DFT results

monoclinic ZrO<sub>2</sub>, interstitial nickel diffusion, path: the lowest for long-range travel within one plane, charge 0 | DFT-r2SCAN (remark: not checked against measurements) | lowest principal component of the activation elastic dipole tensor, transition state minus the orientation average of the ground state (positive if the crystal expands) 0.1 eV | middle principal value of the elastic dipole difference between the transition state and the orientational average of the ground state, positive for expansion 12.7 eV | largest eigenvalue of ΔP<sub>ij</sub> = P<sub>ij</sub>(saddle) − ⟨P<sub>ij</sub>(ground state)⟩ averaged over orientations (positive for lattice expansion) 13.2 eV
diamond-cubic Ge, interstitial tantalum diffusion, path: the lowest for long-range travel, charge +1 | DFT-PBEsol (remark: the same calculation in r2SCAN missed its lab check) | lowest principal component of the activation elastic dipole tensor, transition state minus the orientation average of the ground state (positive if the crystal expands) 3.2 eV | middle principal value of the elastic dipole difference between the transition state and the orientational average of the ground state, positive for expansion 5.2 eV | largest eigenvalue of ΔP<sub>ij</sub> = P<sub>ij</sub>(saddle) − ⟨P<sub>ij</sub>(ground state)⟩ averaged over orientations (positive for lattice expansion) 12.4 eV
hexagonal La2O3 (space group P-3m1), N migration by the interstitial mechanism, path: the lowest for long-range travel within one plane, charge +3 | DFT-r2SCAN (remark: not checked against measurements) | lowest principal component of the activation elastic dipole tensor, transition state minus the orientation average of the ground state (positive if the crystal expands) -3.1 eV | middle principal value of the elastic dipole difference between the transition state and the orientational average of the ground state, positive for expansion -1.9 eV | largest eigenvalue of ΔP<sub>ij</sub> = P<sub>ij</sub>(saddle) − ⟨P<sub>ij</sub>(ground state)⟩ averaged over orientations (positive for lattice expansion) 5.9 eV
cubic GaAs, interstitial aluminum diffusion, path: the lowest for long-range travel, charge +3 | DFT-PBEsol (remark: the same calculation in r2SCAN missed its lab check) | lowest principal component of the activation elastic dipole tensor, transition state minus the orientation average of the ground state (positive if the crystal expands) -0.1 eV | middle principal value of the elastic dipole difference between the transition state and the orientational average of the ground state, positive for expansion 1.1 eV | largest eigenvalue of ΔP<sub>ij</sub> = P<sub>ij</sub>(saddle) − ⟨P<sub>ij</sub>(ground state)⟩ averaged over orientations (positive for lattice expansion) 1.1 eV
wurtzite ZnO (space group P6<sub>3</sub>mc, #186), interstitial potassium diffusion, path: the lowest for long-range travel within one plane, charge +1 | DFT-HSE06 (remark: a rival form or path lies close; not checked against measurements) | lowest principal component of the activation elastic dipole tensor, transition state minus the orientation average of the ground state (positive if the crystal expands) 1.7 eV | middle principal value of the elastic dipole difference between the transition state and the orientational average of the ground state, positive for expansion 5.3 eV | largest eigenvalue of ΔP<sub>ij</sub> = P<sub>ij</sub>(saddle) − ⟨P<sub>ij</sub>(ground state)⟩ averaged over orientations (positive for lattice expansion) 6.1 eV
beta-Si<sub>3</sub>N<sub>4</sub> (space group P6<sub>3</sub>/m, #176), interstitial hydrogen diffusion, path: the lowest for long-range travel along one line, charge +1 | DFT-HSE06 (remark: not checked against measurements) | lowest principal component of the activation elastic dipole tensor, transition state minus the orientation average of the ground state (positive if the crystal expands) -9.4 eV | middle principal value of the elastic dipole difference between the transition state and the orientational average of the ground state, positive for expansion -2.1 eV | largest eigenvalue of ΔP<sub>ij</sub> = P<sub>ij</sub>(saddle) − ⟨P<sub>ij</sub>(ground state)⟩ averaged over orientations (positive for lattice expansion) 6.5 eV
diamond (C), interstitial bromine diffusion, path: the lowest for long-range travel, charge +1 | DFT-r2SCAN (remark: this method missed its lab check) | lowest principal component of the activation elastic dipole tensor, transition state minus the orientation average of the ground state (positive if the crystal expands) -31.6 eV | middle principal value of the elastic dipole difference between the transition state and the orientational average of the ground state, positive for expansion -17.2 eV | largest eigenvalue of ΔP<sub>ij</sub> = P<sub>ij</sub>(saddle) − ⟨P<sub>ij</sub>(ground state)⟩ averaged over orientations (positive for lattice expansion) 50.5 eV
4H-SiC, interstitial molybdenum diffusion, path: the lowest for long-range travel within one plane, charge +1 | DFT-PBEsol (remark: a rival form or path lies close; the supercell may bias an open shell's anisotropy; not checked against measurements) | lowest principal component of the activation elastic dipole tensor, transition state minus the orientation average of the ground state (positive if the crystal expands) -4.7 eV | middle principal value of the elastic dipole difference between the transition state and the orientational average of the ground state, positive for expansion 6.2 eV | largest eigenvalue of ΔP<sub>ij</sub> = P<sub>ij</sub>(saddle) − ⟨P<sub>ij</sub>(ground state)⟩ averaged over orientations (positive for lattice expansion) 17.2 eV
quartz (SiO<sub>2</sub>) (space group P3<sub>2</sub>21, #154), interstitial zinc diffusion, path: the lowest for long-range travel along one line, charge +2 | DFT-r2SCAN (remark: not checked against measurements) | lowest principal component of the activation elastic dipole tensor, transition state minus the orientation average of the ground state (positive if the crystal expands) -2.4 eV | middle principal value of the elastic dipole difference between the transition state and the orientational average of the ground state, positive for expansion -1.7 eV | largest eigenvalue of ΔP<sub>ij</sub> = P<sub>ij</sub>(saddle) − ⟨P<sub>ij</sub>(ground state)⟩ averaged over orientations (positive for lattice expansion) 2.4 eV
fcc Al, vacancy-assisted diffusion of substitutional silicon on aluminum sites, path: the lowest for long-range travel | RPBE (remark: a rival form or path lies close; the same calculation in PBEsol missed its lab check) | lowest principal component of the activation elastic dipole tensor, transition state minus the orientation average of the ground state (positive if the crystal expands) 0.1 eV | middle principal value of the elastic dipole difference between the transition state and the orientational average of the ground state, positive for expansion 0.8 eV | largest eigenvalue of ΔP<sub>ij</sub> = P<sub>ij</sub>(saddle) − ⟨P<sub>ij</sub>(ground state)⟩ averaged over orientations (positive for lattice expansion) 3.8 eV
cubic AlAs, interstitial oxygen diffusion, path: the lowest for long-range travel, charge -2 | DFT-r2SCAN (remark: a rival form or path lies close; not checked against measurements) | lowest principal component of the activation elastic dipole tensor, transition state minus the orientation average of the ground state (positive if the crystal expands) -9.2 eV | middle principal value of the elastic dipole difference between the transition state and the orientational average of the ground state, positive for expansion -7.0 eV | largest eigenvalue of ΔP<sub>ij</sub> = P<sub>ij</sub>(saddle) − ⟨P<sub>ij</sub>(ground state)⟩ averaged over orientations (positive for lattice expansion) 10.5 eV
2H-AlN, interstitial sodium diffusion, path: the lowest for long-range travel within one plane, charge +1 | DFT-PBEsol (remark: depends on the cell's size; not checked against measurements) | lowest principal component of the activation elastic dipole tensor, transition state minus the orientation average of the ground state (positive if the crystal expands) -0.8 eV | middle principal value of the elastic dipole difference between the transition state and the orientational average of the ground state, positive for expansion -0.6 eV | largest eigenvalue of ΔP<sub>ij</sub> = P<sub>ij</sub>(saddle) − ⟨P<sub>ij</sub>(ground state)⟩ averaged over orientations (positive for lattice expansion) 15.1 eV